Simulation summary

DFT-r2SCAN gives sodium phosphate dibasic (Na₂HPO₄) (P2₁/c, no. 14) an average vibrational frequency of the sodium atoms of 187 cm-1, an average vibrational frequency of the hydrogen atoms of 1597 cm-1, an average vibrational frequency of the phosphorus atoms of 631 cm-1 and an average vibrational frequency of the oxygen atoms of 489 cm-1. DFT-r2SCAN predicts that CoSbS (P213) has an average vibrational frequency of the cobalt atoms of 236 cm-1, an average vibrational frequency of the antimony atoms of 154 cm-1 and an average vibrational frequency of the sulfur atoms of 289 cm-1. DFT-r2SCAN gives CaAgScF₆ (P4₂nm, no. 102) an average vibrational frequency of the silver atoms of 83 cm-1, an average vibrational frequency of the calcium atoms of 229 cm-1, an average vibrational frequency of the scandium atoms of 303 cm-1 and an average vibrational frequency of the fluorine atoms of 255 cm-1. DFT-r2SCAN gives Cs₂PtH₄ (P4₂/mnm, no. 136) an average vibrational frequency of the cesium atoms of 52 cm-1, an average vibrational frequency of the platinum atoms of 75 cm-1 and an average vibrational frequency of the hydrogen atoms of 1066 cm-1. DFT-r2SCAN gives Cs₃AlO₃ (P2₁/c, no. 14) an average vibrational frequency of the cesium atoms of 66 cm-1, an average vibrational frequency of the aluminum atoms of 458 cm-1 and an average vibrational frequency of the oxygen atoms of 359 cm-1. r²SCAN+rVV10 gives MgCdZn₂Se₄ (I4̄2m, no. 121) an average vibrational frequency of the magnesium atoms of 259 cm-1, an average vibrational frequency of the cadmium atoms of 104 cm-1, an average vibrational frequency of the zinc atoms of 142 cm-1 and an average vibrational frequency of the selenium atoms of 152 cm-1. DFT-r2SCAN gives K₂Se₂O₇ (C2/c, no. 15) an average vibrational frequency of the potassium atoms of 119 cm-1, an average vibrational frequency of the selenium atoms of 318 cm-1 and an average vibrational frequency of the oxygen atoms of 427 cm-1. DFT-r2SCAN gives Ba₄CuSb₃O₁₂ (Im3̄m, no. 229) an average phonon frequency of 277 cm-1, a Debye temperature ΘD based on the mean phonon frequency ⟨ω⟩ of 531 K, a width of the largest phonon bandgap of 48 cm-1, a zero-point vibrational energy (ZPVE) of 51.4 meV/atom and a constant-volume specific heat capacity at 298 K of 0.357 J/(g K).